Calculated properties

Li3LuAs2 (P-3m1) / PET-MAD-S 1.6 (machine-learned potential) / elastic modulus C44: 49.72 GPa / Hill-averaged Poisson ratio: 0.185 / longitudinal sound speed in the polycrystalline material: 4.583 km s⁻¹ / transverse elastic wave velocity in the polycrystal: 2.848 km s⁻¹ / θD from the mean sound velocity: 365.7 K
scheelite-type SrMoO4 (I41/a), -0.75% biaxial strain in the (001) plane / GGA-PBEsol / low-frequency dielectric constant: 10; vs experiment: unstrained SrMoO4 (I41/a): static permittivity 9.49 (ceramic, microwave frequency)
C15 TaV2 (Fd-3m) / GGA-PBEsol (remark: without LO-TO splitting) / highest Γ-point phonon frequency: 372 1/cm
RuNiCuGa (F-43m) / HSE06 hybrid DFT / calculated energy gap: 0.0 eV
ZnAl2SnN4 (I-4) / HSE06 hybrid DFT / calculated direct band gap: 3.072 eV / harmonic average of the effective mass of holes over crystal directions: 0.666 m_0
Ba2SrSi6 (R-3) / r2SCAN meta-GGA / volumetric mass density: 3.935 g/cm^3 / mean nearest-neighbour distance: 2.709 Å / a: 6.978 Å / c: 15.94 Å / average distance from Ba to its 6 nearest neighbors: 3.278 Å / average distance from Sr to its 6 nearest neighbors: 3.239 Å
LiC2O2 (C2/m), ε_biax = -1% in the (010) plane / HISS / calculated energy gap: 4.1 eV
RbLiZnF6 (P312), +1.5% strain applied along the [0001] axis / DFT-LDA (remark: without LO-TO splitting) / highest Γ-point phonon frequency: 507 1/cm